Simulation summary

substitutional Se on the Si site at the C49-TiSi$_2$(010)/Si(001) interface (areal density 0.84 × 10¹⁴ cm⁻²) was studied in r2SCAN (remark: an idealized interface; this method failed its lab check), where its dopant-induced shift of the electron Schottky barrier equals 0.13 eV.
N_C substitutional defect at the Ti$_3$SiC$_2$(0001)//4H-SiC(0001) interface (areal density 0.76 × 10¹⁴ cm⁻²) was studied in r2SCAN (remark: an idealized interface; this method failed its lab check on Si and Ge), where its dopant-induced shift of the electron Schottky barrier equals -0.05 eV.
Pt in place of Ti at the interface of TiSi(001) on Si(111) (0.49×10¹⁴ per cm²) was studied in r2SCAN (remark: another sort of site lies lower; an idealized interface; this method failed its lab check), where its dopant-induced shift of the electron Schottky barrier equals 0.09 eV.
Within HSE06, Ge in place of Ga at the interface of Pt(311) on GaN(10-10) (2.02×10¹⁴ per cm²) (remark: a lone dopant may differ; an idealized interface; the same calculation in r2SCAN failed its lab check on Si and Ge) is found to have a dopant-induced shift of the electron Schottky barrier of -0.40 eV.
Within r2SCAN, Al in place of In at the interface of TiN(001) on InP(001) (0.72×10¹⁴ per cm²) (remark: the Fermi level reaches a band edge; an idealized interface; this method failed its lab check on Si and Ge) is found to have a dopant-induced shift of the electron Schottky barrier of 0.01 eV.
Within r2SCAN, Pt(110) contact on β-Ga$_2$O$_3$(100) with Ga replaced by Zr at the interface (areal density 1.89 × 10¹⁴ cm⁻²) (remark: a lone dopant may differ; an idealized interface; this method failed its lab check on Si and Ge) is found to have a dopant-induced shift of the electron Schottky barrier of -0.07 eV.
Within r2SCAN, CoSi(001)/Si(001) interface with B substituted for Si (areal density 0.67 × 10¹⁴ cm⁻²) (remark: an idealized interface; this method failed its lab check) is found to have a dopant-induced shift of the electron Schottky barrier of 0.07 eV.
Within r2SCAN, C54-TiSi$_2$(010)//Si(001) interface, Sb on Si site (areal density 0.67 × 10¹⁴ cm⁻²) (remark: an idealized interface; this method failed its lab check) is found to have a dopant-induced shift of the electron Schottky barrier of -0.04 eV.